Calculated properties

| Formula | Space group | Case | Functional | Remark | Result |
|---|---|---|---|---|---|
| Cd3ZnTe4 | Amm2 | uniaxially strained by +3% along [100] | PET-OMat-S+D3(BJ) (machine-learned potential) | without LO-TO splitting | highest optical phonon frequency at Γ 168 cm-1 |
| Ca2Rh3Sb | R-3m | - | PET-OMAD-S (machine-learned potential) | - | isotropic shear modulus μ (Hill approximation) 47.48 GPa; Young's modulus E in the Hill approximation 125.2 GPa; C11 179.7 GPa; C12 61.02 GPa; C13 88.72 GPa; C33 209.7 GPa |
| Ta5C2Ge2Sn | R3m | - | HSE06 hybrid DFT | - | E_f 0.24 eV/atom |
| NbMo2Si6 | C222 | - | MS-B86bl | - | density of electronic states g(E) within roughly 0.2 eV on either side of the Fermi level 0.274 states/eV per atom |
| CuAu-ordered GaAlAs2 | P-4m2 | external pressure of 4 GPa | r2SCAN meta-GGA | - | cell parameter a 3.950 angstrom; c lattice constant 5.574 angstrom; density ρ 4.707 g/cm3; average nearest-neighbor distance 2.416 angstrom; shortest Al–neighbor distance in the first coordination shell 2.415 angstrom; largest Al–ligand distance in the first coordination shell 2.415 angstrom |
| SrPdCuZn | R3m | - | BLYP | - | density of electronic states g(E) within roughly 0.2 eV on either side of the Fermi level 0.424 states/eV per atom; average band velocity magnitude at EF 6.731 10⁵ m/s |
| AgHg2InSe4 | I-42m | under biaxial strain of -3% in the (001) plane | DFT (PBEsol) | - | V/N 27.6 Å³/atom |
| SrLa2S2H4 | I4/mmm | on the lattice of SrAc2S2H4 | SevenNet-0 (machine-learned potential) | - | lowest optical-branch frequency at the BZ center (negative for an imaginary mode) 45.85 cm-1 |
| CrB-type NbB | - | - | r²SCAN+SOC | - | density of electronic states g(E) within roughly 0.2 eV on either side of the Fermi level 0.226 states/eV per atom; average band velocity magnitude at EF 6.118 10⁵ m/s |
| Ca4Bi2O | I4/mmm | +1.5% shear strain between [100] and [001] | PET-OMat-S (machine-learned potential) | - | energy difference ΔE with respect to the unstrained lattice 0.475 meV atom⁻¹; shear stress 0.371 GPa |
| ScGaAlN3 | I4mm | +0.8% uniaxial strain along [001] | DFT (PBEsol) | - | energy difference ΔE with respect to the unstrained lattice 0.464 meV atom⁻¹; uniaxial normal stress (compression negative) 2.097 GPa |
| GeHfO4 | P21/c | - | r2SCAN meta-GGA | - | orientationally averaged effective hole mass (harmonic average) 1.912 m₀ |
| Ta3NbN4O4 | P1 | - | optPBE-vdW | - | E_f -2.08 eV/atom |
| Zr2ZnN | R-3m | - | r²SCAN+D3(BJ)-ATM | - | V/N 15.9 Å³/atom |
| B3 AlP | - | - | WC | - | V/N 20.5 Å³/atom |
| VSe | P6_3/mmc | +2% strain along the [0001] axis, no transverse cell relaxation | HSE06 hybrid DFT | not the ground state | calculated energy gap 1.56 eV |
| BaIrAsO6 | P312 | - | r2SCAN meta-GGA | - | orientationally averaged effective hole mass (harmonic average) 1.719 m₀; largest on-site spin moment 0.953 Bohr magnetons |
| Sr2SeTe | R-3m | - | PET-OMAD-S (machine-learned potential) | - | average κL at 300 K 6.554 W/(m K); lattice thermal conductivity κ⊥ (normal to c) at 300 K 6.202 W/(m K); c-axis phonon thermal conductivity κph at T = 300 K 7.257 W/(m K); average lattice thermal conductivity of the isotopically pure crystal at 300 K 6.761 W/(m K) |
| Ti3Mo2Pt | P4/mmm | - | optPBE-vdW | - | bulk modulus B 178 GPa |
| NiAlGe | F-43m | external pressure of 16 GPa | r2SCAN meta-GGA | - | density of electronic states g(E) within roughly 0.2 eV on either side of the Fermi level 0.303 states/eV per atom; average band velocity magnitude at EF 9.619 10⁵ m/s |
| Sc3Cu2Sn3 | P-62m | - | GAM | - | E_f -0.36 eV/atom |
| SrZnC2O6 | R-3 | - | r2SCAN meta-GGA | - | electron effective mass 0.93 m₀ |
| GaAl2B2N5 | Imm2 | - | PET-OMAD-S (machine-learned potential) | - | ΘD (elastic) 980.0 K |
| Sc2AsTe | P6_3/mmc | under biaxial strain of -1% in the (0001) plane | PET-OMat-S (machine-learned potential) | without LO-TO splitting | highest optical phonon frequency at Γ 249 cm-1 |